Calculated properties

[HSE06] Sc₃Zn₄Si₂ (scandium zinc silicide) in P6̄2m, (101̄0)-oriented surface, 11.1 Å thick film (remark: doubtful: it includes the strain energy of another functional's geometry): γ_surf = 1.58 J/m²
[HSE06] Ir6Al2B in Fm-3m, (111) surface, 4.5 Å film (remark: doubtful: it includes the strain energy of another functional's geometry): γ_surf = 2.60 J/m²